the reaction Ru(cymene)(tmm)(g) + 4 CH3CH2OH(g) → Ru(s) + 4 CH3CHO(g) + 7 C2H4(g), cymene: p-cymene, tmm: trimethylenemethane / CCSD(T) with measured sublimation enthalpies / reaction enthalpy at 298 K 5.08 eV
diamond cubic Si [Fd-3m], interstitial Ta / DD-RSH-CAM (remark: a lower state may be missing; a charge may not be stable; this method missed its lab check on levels) / zero phonon line (electron capture at charge +1) 0.58 eV / relaxation energy (electron capture at charge +1) 0.12 eV / mean phonon energy (electron capture at charge +1) 32 meV / lower bound on the Huang Rhys factor (electron capture at charge +1) 3.7 / classical barrier to nonradiative capture (electron capture at charge +1) 0.45 eV / emission peak if radiative (electron capture at charge +1) 0.46 eV
amorphous HfO$_2$ film between (111)-oriented platinum electrodes, O atom (bonded to 3 Hf at 2.09 to 2.19 Å and 1 Pt at 2.14 Å; 1.9 Å into the amorphous HfO2 from the electrode's outer plane) in a stack / r2SCAN ΔSCF (remark: atoms' shifts narrowly missed their lab check; one small model of the interface; the stack has a lower, rebuilt form; the shift's zero is unsure by a few tenths of an eV) / core-level O 1s binding-energy shift (relative to the mean line 3 to 5.5 Å from the metal in the amorphous HfO2) 0.10 eV
Ge [Fd-3m], ordered alloy with Si on 1 of 2 Ge sites, neutral GeSi cell of symmetry F-43m, in shear on (111) along [11-2], other stresses relaxed / r2SCAN / true shear stress (at 21% shear strain) 7.34 GPa / true shear stress (at 24.5% shear strain) 7.61 GPa / true shear stress (at 28% shear strain) 7.79 GPa / true shear stress (at 31.5% shear strain) 8.02 GPa / true shear stress (at 35% shear strain) 7.93 GPa / true shear stress (at 38.5% shear strain) 7.61 GPa
gas-phase dissociation MoCp(OMe) → Mo(OMe) + Cp / ωB97M-V//ωB97X-D3(BJ) (remark: not checked against measurements) / bond dissociation energy at 0 K 4.21 eV
Nb [Im-3m], unsupported Ø 1.09 nm nanowire with [110] axial orientation, made, temperature 300 K, axial current flow, 24 atoms in the 1D unit cell / RPBE on rescaled r2SCAN geometries (remark: not checked against measurements; functionals differ widely on its moments; the k-mesh may miscount a channel) / ballistic conductance 10.9 G₀ / ballistic conductance per cross-sectional area 0.895 ×10¹⁵ S/m² / ratio to the bulk's ballistic conductance per area 0.488 / ratio to the bulk's conductivity (at the same constant relaxation time) 0.312
α-Ga$_2$O$_3$ [R-3c], N$_{O}$ defect, charge state -1, free-carrier scattering neglected, defect concentration 1 × 10²⁰ cm⁻³, T = 300 K, RTA / PBEsol (partly with r2SCAN force constants) + T-matrix and Boltzmann transport (remark: the same calculation in r2SCAN missed its lab check on dopants that give free carriers; the defect's scattering is probably a little low) / phonon frequency (below which 50% of the heat is carried) 2.5 THz / phonon mean free path (below which 50% of the heat is carried) 65 nm
B2 ScPd / RPBE (remark: not checked against measurements) / Fermi surface area summed over both spins 37.7 Å⁻² / mean Fermi velocity 6.64 ×10⁵ m/s / density of states at the Fermi level 0.676 states/(eV atom)
O vacancy in the near-interface region of a SiO$_2$/Si$_3$N$_4$ heterostructure, a-SiO$_2$ side, 0.2 Å from interface 2, site with 2 Si nearest neighbors / HSE06 (remark: one site in one model; one charge is only metastable; the defect moves or rebonds away from this site; this method missed its lab check; includes rebonding) / vertical level above valence band of amorphous Si3N4 (charge +1 to 0) 2.85 eV / relaxation energy after the vertical transition (charge +1 to 0) 2.95 eV / mass-weighted displacement ΔQ between the charge states (+1/0) 10.2 amu^½ Å
non-crystalline Al$_2$O$_3$ carrying 7.2 fluorine atoms per nm² of surface, O atom (bonded to C) of intact adsorbed CoCp(CO)2, coverage 0.90 × 10¹⁴ cm⁻² / PBEsol ΔSCF on r2SCAN+rVV10 geometries (remark: not checked against measurements; one small patch, and a learned potential made the glass; the surface is metastable, as it has a lower form; a bond of the surface opens) / core-level O 1s binding-energy shift (relative to O bonded to C in gaseous CoCp(CO)2) 0.59 eV
the gas-phase reaction Hf(OH) → Hf + OH / PBE0-D3(BJ) (remark: spin-orbit coupling is treated only roughly) / Hf-O distance to the leaving ligand in the reactant 1.857 Å / total Wiberg-Mayer bond order to the leaving ligand 1.29 / relaxed force constant of the bond that breaks 495 N/m / Bader charge on the leaving ligand in the reactant -0.66 e / electronic dissociation energy to unrelaxed fragments 545 kJ/mol
reaction CN* → C* + N* on Si-terminated TiSi(210) (axes b < c < a) / RPBE//rev-vdW-DF2 (remark: not checked against measurements; the surface itself rearranges) / reaction energy (each species adsorbed separately) 0.01 eV
Cu [Fm-3m], open step along [11-2] on the (111) surface, unreconstructed, one layer high, from the vicinal (354) surface with terraces 10.1 Å wide, for the Cu atom with 11 neighbours within 3.03 Å / PBEsol / outward displacement from the bulk site (normal to the vicinal surface) 0.04 Å / mean change in its bond lengths from the bulk -0.1 % / centre of its occupied d states (relative to the Fermi level) -2.81 eV
gaseous SnF2(NH2), name: amidodifluorotin / binary-encounter-Bethe (BEB) theory on Hartree-Fock orbitals with an ωB97M-V threshold (remark: not checked against measurements) / total electron-impact ionization cross section at 10 eV 0.0237 Å² / total electron-impact ionization cross section at 12 eV 0.204 Å² / total electron-impact ionization cross section at 15 eV 0.591 Å² / total electron-impact ionization cross section at 20 eV 1.78 Å² / total electron-impact ionization cross section at 30 eV 4.13 Å² / total electron-impact ionization cross section at 50 eV 6.37 Å²
dissociative attachment process e + FeOBr$_2$ → O⁻ + FeBr$_2$ in the gas phase / PBE0-D3(BJ)//ωB97X-D3(BJ) (remark: not checked against measurements) / thermochemical threshold energy at 0 K 0.84 eV
Ga dangling bond (backed by three N) with added OH near the interface of SiO2 on the polar faces of GaN, Ga-face GaN(0001)/SiO$_2$, interface no. 1, 0.7 Å on the GaN side / HSE06 (remark: one site in one model; the defect moves or rebonds away from this site) / net spin moment (charge state +1) 1 μB / largest Hirshfeld spin of one atom, on Ga (charge state +1) 0.50 μB